DFT results

Formula & Case & Method & Remark & Result \\
\hline
amorphous HfO2 surface with an OH density of 6.7 nm⁻² & reaction [C6H6N]* + HfCpCl3 → Cl* + [C6H6N]Hf(C5H5)Cl2 (HfCpCl3 = trichloro(cyclopentadienyl)hafnium) at a full inhibitor layer of aniline (bound by aniline + OH* → C6H6N* + H2O; 4.2 per nm²), less one molecule per cell,, A = 1.19 nm², P = 10 Pa & transition-state theory on r2SCAN+rVV10 & not checked against measurements; from a constrained structure, not a true saddle; one patch of a glass that a learned potential made; with estimated vibrations & log10 of the net rate per site in s⁻¹ at 150 °C, ignoring competing reactions -3.5; log10 of the net rate per site in s⁻¹ at 250 °C, ignoring competing reactions -3.2; log10 of the net rate per site in s⁻¹ at 350 °C, ignoring competing reactions -3.0 \\
bare TiN(100) slab & reaction Mo(CO)6 → Mo(CO)5* + CO* at a full inhibitor layer of 1,2,4-triazole (bound by triazole → C2H2N3* + ½ H2; 5.6 per nm²), A = 1.78 nm², P = 10 Pa & transition-state theory on rev-vdW-DF2//r2SCAN+rVV10 & not checked against measurements; from a constrained structure, not a true saddle; its electronic state is in doubt; with estimated vibrations & log10 of the rate constant from the adsorbed state in s⁻¹ at 250 °C -34.0 \\
W(110), with half a layer of O in threefold hollows (2×1) & tetrakis(dimethylamido)hafnium adsorbed on a full inhibitor layer of butanethiol (bound by BuSH → C4H9S* + ½ H2; 5.3 per nm²), 1.70 nm² cell & transition-state theory on r2SCAN+rVV10 & not checked against measurements; with estimated vibrations & log10 of the rate coefficient for molecular desorption in s⁻¹ at 150 °C 12.7 \\
amorphous SiO2 with 4.1 OH per nm² & reaction [C7H5O2]* + HfCl4 → Cl* + [C7H5O2]HfCl3 at a full inhibitor layer of benzoic acid (bound by PhCOOH + OH* → C7H5O2* + H2O; 3.4 per nm²), less one molecule per cell,, 1.45 nm² cell, gas at 10 Pa & transition-state theory on r2SCAN+rVV10 & not checked against measurements; a higher saddle may lie on the way; from a constrained structure, not a true saddle; one patch of a glass that a learned potential made; the slab has a lower form; with estimated vibrations & base-10 logarithm of the Arrhenius A factor for reaction from the adsorbed precursor state in s⁻¹ at 250 °C 13.1 \\
bare (111) face of copper & reaction Ru(dmpd)2 → Ru(dmpd)* + dmpd* (Ru(dmpd)2 = bis(2,4-dimethylpentadienyl)ruthenium) at a full inhibitor layer of aniline (bound by aniline → C6H6N* + ½ H2; 5.4 per nm²), less one molecule per cell,, A = 1.48 nm², P = 10 Pa & transition-state theory on optB88-vdW//r2SCAN+rVV10 & not checked against measurements; a surface atom is drawn up, over an unknown barrier; from a constrained structure, not a true saddle; the final products' energy is unknown; the inhibitors move aside, over an unknown barrier; with estimated vibrations & log10 of the net rate per site in s⁻¹ at 150 °C, ignoring competing reactions -29.6; log10 of the net rate per site in s⁻¹ at 250 °C, ignoring competing reactions -24.1; log10 of the net rate per site in s⁻¹ at 350 °C, ignoring competing reactions -20.3 \\
bare (0001) face of ruthenium & reaction [C9H15N2]* + HfCl4 → Cl* + [C9H15N2]HfCl3* at a full inhibitor layer of 1,3-diisopropylimidazol-2-ylidene (bound by IiPr → C9H15N2* + ½ H2; 1.9 per nm²), A = 1.57 nm², P = 10 Pa & transition-state theory on optB88-vdW//r2SCAN+rVV10 & not checked against measurements; with estimated vibrations & log10 of the net rate per site in s⁻¹ at 150 °C, ignoring competing reactions -21.1; log10 of the net rate per site in s⁻¹ at 250 °C, ignoring competing reactions -17.2; log10 of the net rate per site in s⁻¹ at 350 °C, ignoring competing reactions -15.0 \\
amorphous Al2O3 surface with an OH density of 7.2 nm⁻² & reaction O-H* + MoO2(acac)2 → O-MoO2(acac)* + Hacac (MoO2(acac)2 = bis(acetylacetonato)dioxomolybdenum) at a full inhibitor layer of (dimethylamino)trimethylsilane (bound by SiMe3(NMe2) + H* → SiC3H9* + C2H7N; 2.7 per nm²), less one molecule per cell,, lateral cell area: 1.11 nm² & ωB97M-V//r2SCAN+rVV10 & not checked against measurements; crowded by its periodic images; one patch of a glass that a learned potential made; the slab has a lower form & energy barrier with respect to the adsorbed state 0.96 eV \\
β-Si3N4(0001) surface terminated with 6.0 Si-H and 6.0 NH groups per nm² & reaction N-H* + Ru(EtCp)2 → N-Ru(EtCp)* + EtCpH (Ru(EtCp)2 = bis(ethylcyclopentadienyl)ruthenium), lateral cell area: 1.50 nm² & ωB97M-V//r2SCAN+rVV10 & not checked against measurements; the gaseous product is hardly bound there & ΔE, separated reactants → adsorbed products 2.36 eV \\